Computed values

| Formula | Symmetry | Method | Result |
|---|---|---|---|
| hexagonal yttrium orthoferrite | No. 185 | r2SCAN+U | hole effective mass in the ab plane 5.1 m₀; m*h,∥c 3.1 m₀ |
| orthorhombic calcium yttrium zinc germanide Ca2YZn4Ge4 | No. 71 | r2SCAN | mean atoms-in-molecules (AIM) charge on Ca 1.40 e; mean atoms-in-molecules (AIM) charge on Y 1.66 e; mean atoms-in-molecules (AIM) charge on Zn -0.10 e; mean atoms-in-molecules (AIM) charge on Ge -1.01 e |
| half-Heusler TiPtSn | - | HSE06 | calculated smallest direct gap 2.18 eV; calculated E_gap with SO coupling 1.25 eV; calculated direct gap Eg,dir with spin-orbit coupling included 2.05 eV |
| monoclinic K2NaZn2H5C4O14 | No. 14 | r2SCAN with spin–orbit coupling | Eg (r2SCAN+SOC) 5.07 eV |
| hexagonal nickel zirconium germanide Ni2ZrGe | No. 194 | r2SCAN | enthalpy of formation -0.6 eV atom⁻¹ |
| monoclinic V2Mo6Al intermetallic | No. 12 | r2SCAN | width of the hyperbolic region 0.00 eV; avg. Im ε_inter for λ from 800 to 2500 nm 69 |
| triclinic chromium oxide Cr5O9 | No. 2 | r2SCAN+U | mean atoms-in-molecules (AIM) charge on Cr 2.00 e; mean atoms-in-molecules (AIM) charge on O -1.11 e |
| orthorhombic Zr4CoCu3 intermetallic | No. 25 | r2SCAN | per-atom electron population of the occupied Zr(4d) states 3.2; mean energy of the filled zirconium 4d states measured from the Fermi level -1.96 eV; per-atom electron population of the occupied Co(3d) states 7.8; mean energy of the filled cobalt 3d states measured from the Fermi level -2.10 eV; per-atom electron population of the occupied Cu(3d) states 9.6; mean energy of the filled copper 3d states measured from the Fermi level -3.67 eV |
| rhombohedral Ba3Pd7Ga2 intermetallic | No. 166 | r2SCAN | optical dielectric constant (real part, 633 nm) 1.7; ε2 at 633 nm 17 |
| orthorhombic Sr2NiAuIn4 intermetallic | No. 38 | r2SCAN | ε″ (interband, 3 eV) 13; ε″ (interband, 5 eV) 4.1 |
| trigonal NaIn(BF4)2 | No. 147 | r2SCAN | hole effective mass in the ab plane 3.8 m₀ |
| trigonal BaLaIO6 | No. 149 | r2SCAN | V/N 18 Å3/atom |
| rhombohedral thallium zinc ruthenium fluoride Tl2Zn3RuF12 | No. 166 | r2SCAN | minimum Ru–F interatomic distance 1.92 Å; minimum Zn–F interatomic distance 1.97 Å; minimum Tl–F interatomic distance 2.83 Å |
| orthorhombic lead ytterbium copper selenide PbYbCuSe3 | No. 63 | r2SCAN | enthalpy of formation -1.1 eV atom⁻¹ |
| BaGdAuSe2S | Cmcm | r2SCAN+rVV10 | effective mass of holes in the a direction 0.29 m₀; mh* (∥ b) 1.0 m₀; m*h,∥c 1.3 m₀ |
| tetragonal YCuGa5 intermetallic | No. 123 | r2SCAN | enthalpy of formation -0.3 eV atom⁻¹ |
| Cs2Pt | P63/mmc | r2SCAN | density-of-states mass of conduction electrons 4.6 m₀; effective density of states at the conduction band edge at room temperature 2.5e+20 per cm³; gap to the next-higher conduction band 0.00 eV; hole effective mass mh* 7.7 m₀; m*_DOS,h 20 m₀; VB effective density of states at room temperature 2.3e+21 per cm³ |
| triclinic yttrium tantalum oxide YTa3O9 | No. 1 | r2SCAN shifted to the HSE06 gap | direct-transition absorption onset at α = 1 × 10⁴ cm⁻¹ 4.77 eV; calculated offset of the absorption onset above the band gap 0.24 eV; direct-transition absorption onset at α = 10 × 10⁴ cm⁻¹ 5.08 eV; absorption coefficient at 589 nm from direct transitions 0.00 per μm; ideal solar cell efficiency for a 0.5 μm thick absorber with direct absorption only 0.0 % |
| TlIn2AcI6 | R3 | r2SCAN+rVV10 | mean atoms-in-molecules (AIM) charge on Tl 0.63 e; mean atoms-in-molecules (AIM) charge on In 0.65 e; mean atoms-in-molecules (AIM) charge on Ac 2.04 e; mean atoms-in-molecules (AIM) charge on I -0.66 e |
| hexagonal europium gold arsenide EuAuAs | No. 194 | r2SCAN | worst-axis ρ0λ 306 ×10⁻¹⁶ Ω m²; spin polarisation of the current 13 % |
| rhombohedral Sc4Ni2PdAu intermetallic | No. 166 | r2SCAN | per-atom electron population of the occupied Au(5d) states 9.5; mean energy of the filled gold 5d states measured from the Fermi level -5.61 eV |
| NbWIrPt | Pmmm | r2SCAN | small-sphere absorption in water over the 400–700 nm range 8.8 μm²/μm³; small-sphere absorption in water over the 700–1350 nm range 4.7 μm²/μm³ |
| orthorhombic nickel palladium boride NiPdB | No. 43 | r2SCAN | Ni 3d projected DOS at the Fermi level (states/eV per Ni atom) 0.42; Pd 4d projected DOS at the Fermi level (states/eV per Pd atom) 0.28; B 2p projected DOS at the Fermi level (states/eV per B atom) 0.27 |
| tetragonal Sc4FeRu3 intermetallic | No. 139 | r2SCAN | electric field gradient Vzz at Sc -0.71 ×10²¹ V/m²; (Vxx − Vyy)/Vzz at the Sc site 0.80; magnitude of CQ(Sc) 3.80 MHz; frequency of the uppermost Sc NQR line 0.759 MHz; electric field gradient Vzz at Fe -7.79 ×10²¹ V/m²; (Vxx − Vyy)/Vzz at the Fe site 0.04 |
| triclinic C13H17BO3 | No. 2 | r2SCAN+rVV10 | mean atoms-in-molecules (AIM) charge on C 0.08 e; mean atoms-in-molecules (AIM) charge on H 0.04 e; mean atoms-in-molecules (AIM) charge on B 2.28 e; mean atoms-in-molecules (AIM) charge on O -1.29 e |
| PdAuTe4 | P2/m | r2SCAN+rVV10 | optical dielectric constant (real part, 633 nm) -18; ε2 at 633 nm 25 |
| CsLa2AgSe4 | Cmcm | r2SCAN+rVV10 shifted to the HSE06 gap | refractive index in the long-wavelength limit 2.44; ε∞ 5.97; refractive index n (λ = 589 nm) 2.65; Δn (long-wavelength limit) 0.068; 589 nm birefringence 0.088; direct-transition absorption onset at α = 1 × 10⁴ cm⁻¹ 3.03 eV |
| monoclinic Ca2O(SO4) | No. 12 | r2SCAN | mean atoms-in-molecules (AIM) charge on Ca 1.60 e; mean atoms-in-molecules (AIM) charge on S 4.07 e; mean atoms-in-molecules (AIM) charge on O -1.45 e |
| monoclinic cesium chromium oxide Cs6Cr2O7 | No. 14 | r2SCAN+U shifted to the HSE06 gap | direct-transition absorption onset at α = 1 × 10⁴ cm⁻¹ 3.45 eV; calculated offset of the absorption onset above the band gap 0.03 eV; direct-transition absorption onset at α = 10 × 10⁴ cm⁻¹ 3.80 eV; absorption coefficient at 589 nm from direct transitions 0.00 per μm; ideal solar cell efficiency for a 0.5 μm thick absorber with direct absorption only 1.3 % |
| cubic rhodium arsenide Rh2As | No. 225 | r2SCAN | unscreened plasma energy of the conduction electrons 6.31 eV; ħω of the lowest plasmon 12.80 eV; solar absorptance αs (opaque) 43 %; T_lum (film thickness 10 nm) 26 %; avg. Im ε_inter for λ from 800 to 2500 nm 14 |
| hexagonal magnesium iridium silicide MgIr6Si4 | No. 187 | r2SCAN | shear modulus 98.7 GPa; modulus of elasticity 262 GPa; Poisson's ratio 0.33; ρ 13.6 g/cm^3; bulk modulus B 255 GPa; universal anisotropy index (5G_V/GR + KV/KR − 6) 0.02 |
| Ba4YBi3O12 | Im-3m | HSE06 | calculated E_gap 0.0 eV |